Calculated properties

When the gas-phase formation of TiH₂Cl₂ and HCl from TiHCl₃ and H₂ by protonolysis is calculated with collision-limit rate theory on PW6B95-D3(BJ)//ωB97X-D3(BJ) (remark: the same calculation in ωB97M-V missed its lab check on rates; no saddle was found, and the real rate may be far lower), the upper bound on log10(k∞/cm³ molecule⁻¹ s⁻¹) at 100 °C is -34.1, the upper bound on log10(k∞/cm³ molecule⁻¹ s⁻¹) at 200 °C is -28.5, the upper bound on log10(k∞/cm³ molecule⁻¹ s⁻¹) at 300 °C is -24.8 and the upper bound on log10(k∞/cm³ molecule⁻¹ s⁻¹) at 400 °C is -22.3.
When the vapor-phase ligand metathesis of Mo(CH₃)₂Cl₂ with Al(CH₃)₃ giving Mo(CH₃)₃Cl and Al(CH₃)₂Cl is calculated with collision theory for hard spheres 5 Å across (remark: not checked against measurements; no saddle was found, and the real rate may be far lower; a second search found a slower path, over a saddle), the upper bound on log10(k∞/cm³ molecule⁻¹ s⁻¹) at 100 °C is -9.5, the upper bound on log10(k∞/cm³ molecule⁻¹ s⁻¹) at 200 °C is -9.5, the upper bound on log10(k∞/cm³ molecule⁻¹ s⁻¹) at 300 °C is -9.4 and the upper bound on log10(k∞/cm³ molecule⁻¹ s⁻¹) at 400 °C is -9.4.
When the vapor-phase ligand metathesis of InHF₂ with BH₃ giving InH₂F and BH₂F is calculated with collision theory for hard spheres 5 Å across (remark: not checked against measurements; no saddle was found, and the real rate may be far lower), the upper bound on log10(k∞/cm³ molecule⁻¹ s⁻¹) at 100 °C is -9.2, the upper bound on log10(k∞/cm³ molecule⁻¹ s⁻¹) at 200 °C is -9.2, the upper bound on log10(k∞/cm³ molecule⁻¹ s⁻¹) at 300 °C is -9.1 and the upper bound on log10(k∞/cm³ molecule⁻¹ s⁻¹) at 400 °C is -9.1.
When the gas-phase formation of ScClI₂ and HCl from ScCl₂I and HI by protonolysis is calculated with collision-limit rate theory on CCSD(T)//ωB97X-D3(BJ) (remark: the same calculation in ωB97M-V missed its lab check on rates; no saddle was found, and the real rate may be far lower), the upper bound on log10(k∞/cm³ molecule⁻¹ s⁻¹) at 100 °C is -10.9, the upper bound on log10(k∞/cm³ molecule⁻¹ s⁻¹) at 200 °C is -10.6, the upper bound on log10(k∞/cm³ molecule⁻¹ s⁻¹) at 300 °C is -10.4 and the upper bound on log10(k∞/cm³ molecule⁻¹ s⁻¹) at 400 °C is -10.3.
We ran collision-limit rate theory on r²SCAN-D4//ωB97X-D3(BJ) on the vapor-phase ligand metathesis of HfF₄ with In(CH₃)₃ giving Hf(CH₃)F₃ and In(CH₃)₂F (remark: not checked against measurements; no saddle was found, and the real rate may be far lower) and found that its upper bound on log10(k∞/cm³ molecule⁻¹ s⁻¹) at 100 °C is -21.7, its upper bound on log10(k∞/cm³ molecule⁻¹ s⁻¹) at 200 °C is -18.9, its upper bound on log10(k∞/cm³ molecule⁻¹ s⁻¹) at 300 °C is -17.2 and its upper bound on log10(k∞/cm³ molecule⁻¹ s⁻¹) at 400 °C is -15.9.
When the gas-phase formation of Nb(NH₂)₃F₂ and HF from Nb(NH₂)₂F₃ and NH₃ by protonolysis is calculated with collision-limit rate theory on CCSD(T)//ωB97X-D3(BJ) (remark: the same calculation in ωB97M-V missed its lab check on rates; no saddle was found, and the real rate may be far lower; a second search found a slower path, over a saddle), the upper bound on log10(k∞/cm³ molecule⁻¹ s⁻¹) at 100 °C is -21.2, the upper bound on log10(k∞/cm³ molecule⁻¹ s⁻¹) at 200 °C is -18.7, the upper bound on log10(k∞/cm³ molecule⁻¹ s⁻¹) at 300 °C is -17.0 and the upper bound on log10(k∞/cm³ molecule⁻¹ s⁻¹) at 400 °C is -15.9.
We ran collision-limit rate theory on PW6B95-D3(BJ)//ωB97X-D3(BJ) on the gas-phase ligand exchange TiHBr3 + BH3 → TiH2Br2 + BH2Br (remark: not checked against measurements; no saddle was found, and the real rate may be far lower; the pair may be trapped as a complex) and found that its upper bound on log10(k∞/cm³ molecule⁻¹ s⁻¹) at 100 °C is -23.6, its upper bound on log10(k∞/cm³ molecule⁻¹ s⁻¹) at 200 °C is -20.2, its upper bound on log10(k∞/cm³ molecule⁻¹ s⁻¹) at 300 °C is -18.0 and its upper bound on log10(k∞/cm³ molecule⁻¹ s⁻¹) at 400 °C is -16.5.
When the gas-phase formation of Cu(CH₃CH₂O) and HCl from CuCl and CH₃CH₂OH by protonolysis is calculated with collision-limit rate theory on ωB97M-V//ωB97X-D3(BJ) (remark: this method missed its lab check on rates; no saddle was found, and the real rate may be far lower; the pair may be trapped as a complex), the upper bound on log10(k∞/cm³ molecule⁻¹ s⁻¹) at 100 °C is -27.1, the upper bound on log10(k∞/cm³ molecule⁻¹ s⁻¹) at 200 °C is -23.3, the upper bound on log10(k∞/cm³ molecule⁻¹ s⁻¹) at 300 °C is -20.9 and the upper bound on log10(k∞/cm³ molecule⁻¹ s⁻¹) at 400 °C is -19.1.
When the gas-phase reaction SnCl₂ + (CH₃)₂NNH₂ → Sn(CH₃N(CH₃)NH)Cl + HCl is calculated with collision-limit rate theory on CCSD(T)//ωB97X-D3(BJ) (remark: the same calculation in ωB97M-V missed its lab check on rates; no saddle was found, and the real rate may be far lower), the upper bound on log10(k∞/cm³ molecule⁻¹ s⁻¹) at 100 °C is -19.5, the upper bound on log10(k∞/cm³ molecule⁻¹ s⁻¹) at 200 °C is -17.7, the upper bound on log10(k∞/cm³ molecule⁻¹ s⁻¹) at 300 °C is -16.5 and the upper bound on log10(k∞/cm³ molecule⁻¹ s⁻¹) at 400 °C is -15.7.
We ran collision theory for hard spheres 5 Å across on the gas-phase reaction Sc(N(CH₃)₂)3 + Cl → Sc(CH₃NCH₂)(N(CH₃)₂)2 + HCl (remark: not checked against measurements; no saddle was found, and the real rate may be far lower; the pair may be trapped as a complex) and found that its upper bound on log10(k∞/cm³ molecule⁻¹ s⁻¹) at 100 °C is -9.4, its upper bound on log10(k∞/cm³ molecule⁻¹ s⁻¹) at 200 °C is -9.3, its upper bound on log10(k∞/cm³ molecule⁻¹ s⁻¹) at 300 °C is -9.3 and its upper bound on log10(k∞/cm³ molecule⁻¹ s⁻¹) at 400 °C is -9.3.
When the vapor-phase ligand metathesis of HfH₃F with AlH₃ giving HfH₄ and AlH₂F is calculated with collision-limit rate theory on ωB97M-V//ωB97X-D3(BJ) (remark: not checked against measurements; no saddle was found, and the real rate may be far lower; the pair may be trapped as a complex), the upper bound on log10(k∞/cm³ molecule⁻¹ s⁻¹) at 100 °C is -18.6, the upper bound on log10(k∞/cm³ molecule⁻¹ s⁻¹) at 200 °C is -16.6, the upper bound on log10(k∞/cm³ molecule⁻¹ s⁻¹) at 300 °C is -15.3 and the upper bound on log10(k∞/cm³ molecule⁻¹ s⁻¹) at 400 °C is -14.4.
When the bimolecular gas-phase insertion step SiHCl + TiCl₄ → Ti(SiHCl₂)Cl₃ is calculated with collision theory for hard spheres 5 Å across (remark: not checked against measurements; no saddle was found, and the real rate may be far lower; may be far slower at low pressure), the upper bound on log10(k∞/cm³ molecule⁻¹ s⁻¹) at 100 °C is -9.5, the upper bound on log10(k∞/cm³ molecule⁻¹ s⁻¹) at 200 °C is -9.4, the upper bound on log10(k∞/cm³ molecule⁻¹ s⁻¹) at 300 °C is -9.4 and the upper bound on log10(k∞/cm³ molecule⁻¹ s⁻¹) at 400 °C is -9.4.
When the gas-phase protolysis NiCl2 + CH3SH → Ni(CH3S)Cl + HCl is calculated with collision-limit rate theory on r²SCAN-D4//ωB97X-D3(BJ) (remark: the same calculation in ωB97M-V missed its lab check on rates; no saddle was found, and the real rate may be far lower), the upper bound on log10(k∞/cm³ molecule⁻¹ s⁻¹) at 100 °C is -12.7, the upper bound on log10(k∞/cm³ molecule⁻¹ s⁻¹) at 200 °C is -11.9, the upper bound on log10(k∞/cm³ molecule⁻¹ s⁻¹) at 300 °C is -11.4 and the upper bound on log10(k∞/cm³ molecule⁻¹ s⁻¹) at 400 °C is -11.0.
When the gas-phase formation of Rh(OOH)(PF₃)₂ and HCl from RhCl(PF₃)₂ and H₂O₂ by protonolysis is calculated with collision-limit rate theory on r²SCAN-D4//ωB97X-D3(BJ) (remark: the same calculation in ωB97M-V missed its lab check on rates; no saddle was found, and the real rate may be far lower), the upper bound on log10(k∞/cm³ molecule⁻¹ s⁻¹) at 100 °C is -12.1, the upper bound on log10(k∞/cm³ molecule⁻¹ s⁻¹) at 200 °C is -11.8, the upper bound on log10(k∞/cm³ molecule⁻¹ s⁻¹) at 300 °C is -11.5 and the upper bound on log10(k∞/cm³ molecule⁻¹ s⁻¹) at 400 °C is -11.3.
We ran collision-limit rate theory on PBE0-D3(BJ)//ωB97X-D3(BJ) on the vapor-phase ligand metathesis of TiHI₃ with BH₃ giving TiH₂I₂ and BH₂I (remark: not checked against measurements; no saddle was found, and the real rate may be far lower; the pair may be trapped as a complex) and found that its upper bound on log10(k∞/cm³ molecule⁻¹ s⁻¹) at 100 °C is -24.4, its upper bound on log10(k∞/cm³ molecule⁻¹ s⁻¹) at 200 °C is -20.8, its upper bound on log10(k∞/cm³ molecule⁻¹ s⁻¹) at 300 °C is -18.5 and its upper bound on log10(k∞/cm³ molecule⁻¹ s⁻¹) at 400 °C is -16.8.
When gas-phase protolytic ligand exchange between InF₃ and (CH₃)₂NNH₂ forming In(CH₃N(CH₃)NH)F₂ and HF is calculated with collision-limit rate theory on PW6B95-D3(BJ)//ωB97X-D3(BJ) (remark: the same calculation in ωB97M-V missed its lab check on rates; no saddle was found, and the real rate may be far lower; the pair may be trapped as a complex), the upper bound on log10(k∞/cm³ molecule⁻¹ s⁻¹) at 100 °C is -11.2, the upper bound on log10(k∞/cm³ molecule⁻¹ s⁻¹) at 200 °C is -11.0, the upper bound on log10(k∞/cm³ molecule⁻¹ s⁻¹) at 300 °C is -10.9 and the upper bound on log10(k∞/cm³ molecule⁻¹ s⁻¹) at 400 °C is -10.9.
When the gas-phase ligand exchange AlH(CH3CH(CH3)O)(CH3) + BH3 → AlH2(CH3CH(CH3)O) + BH2CH3 is calculated with collision-limit rate theory on PBE0-D3(BJ)//ωB97X-D3(BJ) (remark: not checked against measurements; no saddle was found, and the real rate may be far lower; the pair may be trapped as a complex), the upper bound on log10(k∞/cm³ molecule⁻¹ s⁻¹) at 100 °C is -9.2, the upper bound on log10(k∞/cm³ molecule⁻¹ s⁻¹) at 200 °C is -9.1, the upper bound on log10(k∞/cm³ molecule⁻¹ s⁻¹) at 300 °C is -9.1 and the upper bound on log10(k∞/cm³ molecule⁻¹ s⁻¹) at 400 °C is -9.1.
When the gas-phase oxidative addition Rh(EtCp)(CO) + PH3 → RhH(EtCp)(PH2)(CO) is calculated with collision theory for hard spheres 5 Å across (remark: not checked against measurements; no saddle was found, and the real rate may be far lower; may be far slower at low pressure), the upper bound on log10(k∞/cm³ molecule⁻¹ s⁻¹) at 100 °C is -9.4, the upper bound on log10(k∞/cm³ molecule⁻¹ s⁻¹) at 200 °C is -9.3, the upper bound on log10(k∞/cm³ molecule⁻¹ s⁻¹) at 300 °C is -9.3 and the upper bound on log10(k∞/cm³ molecule⁻¹ s⁻¹) at 400 °C is -9.3.
We ran collision-limit rate theory on r²SCAN-D4//ωB97X-D3(BJ) on the gas-phase protolysis Co(acac)2 + H2O2 → Co(acac)(OOH) + Hacac (Hacac: acetylacetone (enol), acac: acetylacetonate) (remark: the same calculation in ωB97M-V missed its lab check on rates; no saddle was found, and the real rate may be far lower) and found that its upper bound on log10(k∞/cm³ molecule⁻¹ s⁻¹) at 100 °C is -19.7, its upper bound on log10(k∞/cm³ molecule⁻¹ s⁻¹) at 200 °C is -17.1, its upper bound on log10(k∞/cm³ molecule⁻¹ s⁻¹) at 300 °C is -15.3 and its upper bound on log10(k∞/cm³ molecule⁻¹ s⁻¹) at 400 °C is -14.1.
We ran collision theory for hard spheres 5 Å across on the vapor-phase ligand metathesis of WH₃Cl₃ with AlH₃ giving WH₄Cl₂ and AlH₂Cl (remark: not checked against measurements; no saddle was found, and the real rate may be far lower; the pair may be trapped as a complex) and found that its upper bound on log10(k∞/cm³ molecule⁻¹ s⁻¹) at 100 °C is -9.4, its upper bound on log10(k∞/cm³ molecule⁻¹ s⁻¹) at 200 °C is -9.3, its upper bound on log10(k∞/cm³ molecule⁻¹ s⁻¹) at 300 °C is -9.3 and its upper bound on log10(k∞/cm³ molecule⁻¹ s⁻¹) at 400 °C is -9.2.
When the gas-phase ligand exchange Zn(C2H5)2 + Al(N(CH3)2)3 → Zn(N(CH3)2)(C2H5) + Al(N(CH3)2)2(C2H5) is calculated with collision-limit rate theory on PBE0-D3(BJ)//ωB97X-D3(BJ) (remark: not checked against measurements; no saddle was found, and the real rate may be far lower; the pair may be trapped as a complex), the upper bound on log10(k∞/cm³ molecule⁻¹ s⁻¹) at 100 °C is -14.8, the upper bound on log10(k∞/cm³ molecule⁻¹ s⁻¹) at 200 °C is -13.4, the upper bound on log10(k∞/cm³ molecule⁻¹ s⁻¹) at 300 °C is -12.5 and the upper bound on log10(k∞/cm³ molecule⁻¹ s⁻¹) at 400 °C is -11.8.
We ran collision-limit rate theory on ωB97M-V//ωB97X-D3(BJ) on the gas-phase ligand exchange MoH3Cl2 + AlH3 → MoH4Cl + AlH2Cl (remark: not checked against measurements; no saddle was found, and the real rate may be far lower; the pair may lose H2 instead; one step's saddle wasn't found in DFT; the pair may be trapped as a complex) and found that its upper bound on log10(k∞/cm³ molecule⁻¹ s⁻¹) at 100 °C is -9.4, its upper bound on log10(k∞/cm³ molecule⁻¹ s⁻¹) at 200 °C is -9.3, its upper bound on log10(k∞/cm³ molecule⁻¹ s⁻¹) at 300 °C is -9.3 and its upper bound on log10(k∞/cm³ molecule⁻¹ s⁻¹) at 400 °C is -9.2.
We ran collision-limit rate theory on PW6B95-D3(BJ)//ωB97X-D3(BJ) on the vapor-phase ligand metathesis of TaH₂(CH₃O)₃ with BH₃ giving TaH₃(CH₃O)₂ and BH₂OCH₃ (remark: not checked against measurements; no saddle was found, and the real rate may be far lower; the pair may be trapped as a complex) and found that its upper bound on log10(k∞/cm³ molecule⁻¹ s⁻¹) at 100 °C is -9.2, its upper bound on log10(k∞/cm³ molecule⁻¹ s⁻¹) at 200 °C is -9.2, its upper bound on log10(k∞/cm³ molecule⁻¹ s⁻¹) at 300 °C is -9.1 and its upper bound on log10(k∞/cm³ molecule⁻¹ s⁻¹) at 400 °C is -9.1.
We ran collision-limit rate theory on PW6B95-D3(BJ)//ωB97X-D3(BJ) on the gas-phase abstraction SiH(N(CH3)2)3 + Br → Si(N(CH3)2)3 + HBr (remark: no saddle was found, and the real rate may be far lower) and found that its upper bound on log10(k∞/cm³ molecule⁻¹ s⁻¹) at 100 °C is -10.8, its upper bound on log10(k∞/cm³ molecule⁻¹ s⁻¹) at 200 °C is -10.1, its upper bound on log10(k∞/cm³ molecule⁻¹ s⁻¹) at 300 °C is -9.8 and its upper bound on log10(k∞/cm³ molecule⁻¹ s⁻¹) at 400 °C is -9.6.